Computed values

MgNi2O4 in C2/m, monoclinic, neutral vacant nickel site (site 2 of 3), periodic cell with 28 atoms
functional: r²SCAN
remark: doubtful: the cell isn't fully relaxed
DOS within ~0.4 eV of E_F: 0.173 states/eV per atom
spin polarization P close to the Fermi level: 32.00 %
M_tot per cell: 4 μB
largest single-site spin moment (m_max): 1.632 μB

BaAuGe, (11-20) surface slab, film thickness ~9 Å, plane indexed on the ordered lattice, Ca replacing the outermost Ba atoms
functional: r²SCAN
computed energy band gap: 0.00 eV

La3Pt4 in R-3, rhombohedral, substitutional cobalt on the platinum site (site 2 of 3), on 1 of 16 sublattice sites
functional: MACE-MPA-0 (machine-learned potential)
substitution energy E_sub: 2.16 eV

MgY2F8(1 1 0) slab in C2/m, monoclinic, 11.0 Å thick layer
functional: mBEEF
ionization potential (IP): 8.59 eV

SrScAgTe2Se in Cmc21
functional: r²SCAN
calculated density: 5.677 g/cm^3
mean nearest-neighbour distance: 2.782 Å
lattice parameter along the a axis: 4.219 Å
lattice parameter b: 14.35 Å
c-axis lattice parameter: 11.10 Å
mean bond length at the Te site for 3-fold coordination: 2.884 Å

V2GeO6 in C2/m, monoclinic
functional: r²SCAN
minimum interatomic distance: 1.887 Å

ZrNbB2 in Amm2, orthorhombic
functional: HISS
DOS within ~0.4 eV of E_F: 0.267 states/eV per atom

Sc4In3AlN8 in R3m, rhombohedral
functional: SCAN+rVV10
remark: doubtful: it includes the strain energy of another functional's geometry
E_f: -1.26 eV per atom

BaSi4O9 in P-6c2, Ir substituting for Si (4-fold site), 1 in 8
functional: LDA
remark: doubtful: it includes the strain energy of another functional's geometry
substitution energy E_sub: 9.14 eV

Ca2Al3 in Fdd2
functional: r²SCAN+D4
cell volume per atom: 24.2 Å3/atom

Fe7Co2(0001) slab in P-3m1, trigonal, 7.3 Å thick layer
functional: HSE06
remark: doubtful: the cells may be in different spin or electronic states, so their differences needn't come from the stated change
DOS within ~0.2 eV of E_F: 0.277 states/eV per atom
spin polarization P close to the Fermi level: -3.67 %
largest single-site spin moment (m_max): 3.099 μB

Ge3Se2Te in P3m1, Br substituting for Se (site 1 of 2), 1 in 8
functional: HSE06
computed largest energy gap near the Fermi level: 0.641 eV
computed occupied-unoccupied gap: 0.000 eV

Sn5Ge7 in P3, In substituting for Ge (next to 4 Sn), 1 in 21
functional: vdW-DF2
DOS within ~0.4 eV of E_F: 0.157 states/eV per atom

Cs2NbSeCl5(1 0 0) slab in I4mm, tetragonal, 14.6 Å thick layer
functional: LDA
ionization potential (IP): 6.44 eV

Cr2MoAu12 in I4/m, tetragonal
functional: PBEsol
total magnetic moment per atom: 0.52 Bohr magnetons per atom

In2PSb in Amm2
functional: N12
remark: doubtful: it includes the strain energy of another functional's geometry
E_f: 0.14 eV per atom

tetragonal scheelite LuNbO4(0 0 1) slab, 8.1 Å thick layer
functional: PBEsol
ionization potential (IP): 7.37 eV

La3CoAl3Si2, (10-10) surface slab, film thickness ~12 Å, plane indexed on the ordered lattice, Sc replacing the outermost La atoms
functional: r²SCAN
DOS within ~0.2 eV of E_F: 0.536 states/eV per atom

FeCo4Ga3 in P4/mmm, tetragonal, neutral vacant gallium site (8-fold site), 32-atom supercell, elemental reference states
functional: PET-OMat-S (machine-learned potential)
formation energy E_f: 2.04 eV

Cs2CdNiF6 in Fm-3m, cubic
functional: r²SCAN
remark: not the ground state
total magnetic moment per atom: 0.20 Bohr magnetons per atom

Fe3InPb2 in Cmmm
functional: r²SCAN+rVV10
DOS within ~0.4 eV of E_F: 0.557 states/eV per atom
spin polarization P close to the Fermi level: -29.50 %
largest single-site spin moment (m_max): 2.800 μB

KTcCl3 in Cc, Se substituting for Cl (site 1 of 6), 1 in 24
functional: PBEsol
M_tot per cell: 1 μB
largest single-site spin moment (m_max): 0.361 μB

Ba2ZnAl2(0 1 0) slab in Immm, orthorhombic, 10.3 Å thick layer
functional: HSE06
WF: 3.33 eV

Y2Ag2Sn(1 0 0) slab in P4/mbm, tetragonal, 7.6 Å thick layer
functional: r²SCAN
mean nearest-neighbour distance: 2.918 Å
distance between the top and bottom atomic planes of the slab: 6.215 Å
minimum interatomic distance: 2.810 Å

Sc5CuSe2S6 in R3m, rhombohedral
functional: PBEsol
E_f: -1.69 eV per atom

Hf7ZrC4S2O2 in Pm, monoclinic
functional: SevenNet-l3i5 (machine-learned potential)
aggregate shear-wave velocity V_S: 2.521 km/s
elastic Debye temperature θ_D: 351.0 K

Hf4InC2As in P-6m2, (11-20) surface, 5.0 Å film
functional: HSE06
WF: 3.74 eV

K2SCl4Br2(1 0 1) slab in I4/m, tetragonal, 17.0 Å thick layer
functional: r²SCAN
specific surface energy: 0.09 J/m2

TiAl2 in Cmmm, orthorhombic, substitutional iron on the aluminum site (site 3 of 3), on 1 of 24 sublattice sites
functional: r²SCAN
substitution energy E_sub: 0.79 eV

Zr2AuZn in P4/mmm, neutral Zn vacancy, 32-atom cell
functional: r²SCAN
DOS within ~0.4 eV of E_F: 0.951 states/eV per atom

Sn3Ge8Si in Pmm2, orthorhombic, substitutional phosphorus on the tin site (next to 2 Si and 2 Sn), on 1 of 12 sublattice sites
functional: LDA
remark: doubtful: it includes the strain energy of another functional's geometry
substitution energy E_sub: 0.01 eV

Sr2AlNbO6 in Fm-3m, cubic, substitutional zirconium on the niobium site, on 1 of 4 sublattice sites
functional: PBEsol
lattice parameter along the a axis: 7.802 Å
average nearest-neighbor distance at the 6-coordinate dopant site: 2.055 Å
atomic volume change ΔΩ/Ω_0: 1.429 %